Calculated properties

compound, case, method, remark, result
the gas-phase protolysis MoO2(NH2)Cl + NH3 → MoO2(NH2)2 + HCl, -, PBE0-D3(BJ)//ωB97X-D3(BJ), the same calculation in ωB97M-V missed its lab check on activation energies; the saddle lies below the separated products, "activation enthalpy at 298 K (from separated reactants, singlet path) 45.9 kJ/mol"
gas-phase protolysis Cu(P(CH3)3)Cp + HI → Cu(P(CH3)3)I + CpH, -, PW6B95-D3(BJ)//ωB97X-D3(BJ), the same calculation in ωB97M-V missed its lab check on activation energies, "activation enthalpy at 298 K (from separated reactants, singlet path) 0.8 kJ/mol"
homogeneous gas reaction in which TiH(CH3)Cl2 and SiH4 swap ligands to yield TiH2(CH3)Cl and SiH3Cl, -, r2SCAN-D4//ωB97X-D3(BJ), not checked against measurements; the saddle lies below the separated products, "activation enthalpy at 298 K (from separated reactants, singlet path) 102.2 kJ/mol"
gas-phase reaction MoCp2 + Si(OH)2(OSiH3)2 → MoH(OSi(OH)(OSiH3)2)Cp2, second reactant: a molecular model of a geminal silanol; surface modeled: silica, PBE0-D3(BJ)//ωB97X-D3(BJ), not checked against measurements, "activation enthalpy at 298 K (from separated reactants, singlet path) 17.6 kJ/mol"
the gas-phase protolysis SiHCl2NH2 + NH3 → SiHCl(NH2)2 + HCl, -, ωB97M-V//ωB97X-D3(BJ), this method missed its lab check on activation energies; the saddle lies below the separated products, "activation enthalpy at 298 K (from separated reactants, singlet path) 17.7 kJ/mol"
gas-phase reaction WO2Cl2 + CH3SH → WO2(CH3S)Cl + HCl, -, PW6B95-D3(BJ)//ωB97X-D3(BJ), the same calculation in ωB97M-V missed its lab check on activation energies, "activation enthalpy at 298 K (from separated reactants, singlet path) 50.5 kJ/mol"
reaction VCl4(g) + SiHCl3(g) → V(SiCl3)Cl3(g) + HCl(g), -, PW6B95-D3(BJ)//ωB97X-D3(BJ), not checked against measurements; spin-contaminated, "activation enthalpy at 298 K (from separated reactants, doublet path) 166.2 kJ/mol"
gas-phase reaction Si(NH2)(OCH3)3 + NH3 → Si(NH2)2(OCH3)2 + CH3OH, -, PW6B95-D3(BJ)//ωB97X-D3(BJ), the same calculation in ωB97M-V missed its lab check on activation energies, "activation enthalpy at 298 K (from separated reactants, singlet path) 102.8 kJ/mol"
the gas-phase protolysis Hf(N(CH3)2)4 + N2H4 → Hf(N(CH3)2)3(NH2NH) + HN(CH3)2, -, ωB97M-V//ωB97X-D3(BJ), this method missed its lab check on activation energies, "activation enthalpy at 298 K (from separated reactants, singlet path) -26.0 kJ/mol"
gas-phase reaction SiH(CH3)(OH)2 + H2O → SiH(OH)3 + CH4, -, CCSD(T)//ωB97X-D3(BJ), the same calculation in ωB97M-V missed its lab check on activation energies, "activation enthalpy at 298 K (from separated reactants, singlet path) 160.0 kJ/mol"
gas-phase reaction W(CH3)5(NH2) + NH3 → W(CH3)4(NH2)2 + CH4, -, r2SCAN-D4//ωB97X-D3(BJ), the same calculation in ωB97M-V missed its lab check on activation energies, "activation enthalpy at 298 K (from separated reactants, singlet path) 44.7 kJ/mol"
gas-phase reaction Al(C2H5)3 + PH3 → Al(C2H5)2(PH2) + C2H6, -, r2SCAN-D4//ωB97X-D3(BJ), the same calculation in ωB97M-V missed its lab check on activation energies, "activation enthalpy at 298 K (from separated reactants, singlet path) 44.7 kJ/mol"
homogeneous gas reaction in which ReF6 and SiH2I2 swap ligands to yield ReF5I and SiH2FI, -, ωB97M-V//ωB97X-D3(BJ), not checked against measurements; strong spin-orbit coupling is left out, "activation enthalpy at 298 K (from separated reactants, doublet path) 99.4 kJ/mol"
gas-phase silylation ScCp2Cl + SiH4 → Sc(SiH3)CpCl + CpH, -, PW6B95-D3(BJ)//ωB97X-D3(BJ), not checked against measurements; the saddle lies below the separated products, "activation enthalpy at 298 K (from separated reactants, singlet path) 129.2 kJ/mol"
homogeneous gas reaction in which RhH(CO)4 and In(CH3)3 swap ligands to yield Rh(CH3)(CO)4 and InH(CH3)2, -, PBE0-D3(BJ)//ωB97X-D3(BJ), not checked against measurements; a far lower saddle may exist, "activation enthalpy at 298 K (from separated reactants, singlet path) 166.6 kJ/mol"
gas-phase reaction AlH(CH3)(NH2) + NH3 → AlH(NH2)2 + CH4, -, CCSD(T)//ωB97X-D3(BJ), the same calculation in ωB97M-V missed its lab check on activation energies, "activation enthalpy at 298 K (from separated reactants, singlet path) 42.3 kJ/mol"